[PBEsol] ordered Ge0.625Si0.375 [Pm]: E_f = 0.03 eV/atom
[SevenNet-l3i5 (machine-learned potential)] ordered In0.25Al0.75P [Pmm2], fixed InAl3As4 cell (remark: without LO-TO splitting): top zone-centre optical mode = 353 1/cm
[LDA] Ir2Si3 [P-3m1]: B0 = 229 GPa
[HSE06] SrLaF5 [C2/c]: electron effective mass m* = 0.69 m0
[PBEsol] SnSi2 [I41/amd], +1.6% biaxial strain in the (110) plane: energy relative to the unstrained structure = 4.274 meV per atom, ⟨σ∥⟩ (tension positive) = 1.825 GPa
[PET-OMAD-S (machine-learned potential)] BaVSbO6 [P312]: softest optical mode frequency at q = 0 (negative if unstable) = 63.14 1/cm
[LDA] TaWS3Te [P3m1]: E_f = -0.89 eV/atom
[PBEsol] Al6P5As [P-4m2]: εs = 10.7
[PET-OMAD-S (machine-learned potential)] PdSb2 [Pnnm], uniaxial [010] strain of +2.4%: softest optical mode frequency at q = 0 (negative if unstable) = 66.45 1/cm
[r2SCAN] L10 PtPd [P4/mmm]: cell volume per atom = 15.1 Å³ per atom
[r2SCAN] ordered MgS0.2Se0.8 [Immm] (remark: without LO-TO splitting): top zone-centre optical mode = 320 1/cm
[rev-vdW-DF2] TiMo5AlAg [Pmm2]: computed E_gap = 0.00 eV
[PBEsol] Ga2AlAs3 [Pmm2] (remark: without LO-TO splitting): top zone-centre optical mode = 365 1/cm
[r2SCAN+D3(BJ)-ATM] TaNbCu3Al3 [P4mm], +3% biaxial strain in the (001) plane: cell volume per atom = 14.8 Å³ per atom
[PBEsol] YScGaN3 [P3m1], uniaxial [1-100] strain of +1.5%: energy relative to the unstrained structure = 1.357 meV per atom, uniaxial stress (+ tensile, − compressive) = 2.389 GPa
[HSE06+D3(BJ)] ScTlTe3 [Cmc21]: computed min. direct gap = 0.524 eV